DFT (r2SCAN) gives the (010) surface of NbReOs2 (space group Cmcm) a work function of 4.96 eV.

DFT (r2SCAN) predicts that the (0001) surface of Re2Pd (space group P-3m1) has a work function of 4.43 eV.

DFT (r2SCAN) predicts that a (310) slab of yttrium tantalum carbide YTa4C5 (space group No. 87) has a work function of 3.13 eV.

DFT (r2SCAN) predicts that a (10-14) slab of niobium vanadium carbide NbVC2 (space group No. 166) has a work function of 3.90 eV.